Computed values

Calculations on Cd2AsI (P3m1, No. 156) with revPBE+D3 yield a lowest optical phonon at the zone centre (negative if imaginary) of 30.17 cm⁻¹.